indium gallium oxide (amorphous, 1 In per 5 Ga), H atom (of a hydroxyl; nearest O at 0.981 and 1.75 Å; its O has Ga at 2.00 Å (which has 5 O), In at 2.17 Å (6 O), In at 2.43 Å (5 O)) at an O vacancy holding two H (charge +2; as one H on metal and a hydroxyl; the missing O was bonded to 3 Ga; nearest metals Ga at 1.9 Å, Ga at 2.2 Å, Ga at 2.3 Å, In at 3.5 Å and Ga at 3.7 Å) by LAK on r²SCAN geometries (remark: such values missed their lab check, which had only other elements; a learned potential made the glass) → ²H quadrupole coupling constant C_Q 0.235 MHz, asymmetry parameter η of the electric field gradient tensor 0.14